First-principles data

* a free-standing (011) film of 8 cation layers cut from monoclinic (P21/c) ZrO2, with 1 H2O taken up on each face per 38 Å² cell: one-shot HSE06 on r2SCAN+rVV10 orbitals and geometries (remark: the same calculation in r2SCAN+rVV10 missed its lab check) surface energy γ (mean of both faces, relative to the crystal and free H2O at 0 K) 0.6 J m-2, ΔE per adsorbed H2O with respect to the clean film (negative when adsorption is favored) -2.066 eV
* free-standing (100) slab of monoclinic (P21/c) HfO2 with 6 cation layers, adsorbate: O as peroxide, atoms added per face per cell: 2, cell area: 27 Å²: LDA on r2SCAN+rVV10 geometries (remark: not checked against measurements) surface energy γ (mean of both faces, relative to the crystal and free O2 at 0 K) 1.9 J m-2, E_form from bulk monoclinic P21/c and free molecular O2 at 0 K 546.0 meV per cation, energy of the peroxide-bearing film minus that of the bare film and the O2 consumed, per added O -0.090 eV, unsigned vacuum potential jump ΔV_vac between opposite faces 0.01 eV
* a free-standing (100) film of 4 cation layers cut from monoclinic (P21/c) Hf0.5Zr0.5O2, Hf and Zr in alternate planes, bare: HSE06 on r2SCAN+rVV10 geometries (remark: not checked against measurements) surface energy γ (mean of both faces) 1.7 J m-2, total energy relative to the bulk m-phase (P21/c) 731.3 meV per cation, unsigned vacuum potential jump ΔV_vac between opposite faces 0.00 eV